Within DFT (PBE), tetragonal HfZr2C3 (No. 139) (on the lattice of HfTa2C3) is found to have a c-axis resistivity–mean free path product of 31.29 10⁻¹⁶ Ω m².

Within DFT (PBEsol), hexagonal AgAl (No. 194) (on the lattice of CoAl) is found to have a c-axis resistivity–mean free path product of 9.000 10⁻¹⁶ Ω m².

hexagonal NbW2CN2 (No. 187) was studied in DFT (PBEsol), where its c-axis resistivity–mean free path product equals 12.66 10⁻¹⁶ Ω m².

Within DFT (PBEsol), tetragonal Hf2TiCN2 (No. 139) is found to have a c-axis resistivity–mean free path product of 22.48 10⁻¹⁶ Ω m².

Within DFT (PBEsol), rutile RuO2 is found to have a c-axis resistivity–mean free path product of 10.83 10⁻¹⁶ Ω m².

trigonal Ni3AuAg2 (No. 164) (on the lattice of Ni3AuIn2) was studied in DFT (PBE), where its c-axis resistivity–mean free path product equals 9.329 10⁻¹⁶ Ω m².

trigonal Pd2Mg3 (No. 164) was studied in DFT (PBEsol), where its c-axis resistivity–mean free path product equals 9.526 10⁻¹⁶ Ω m².

Within DFT (PBEsol), trigonal Al3Cu2 (No. 164) is found to have a c-axis resistivity–mean free path product of 14.39 10⁻¹⁶ Ω m².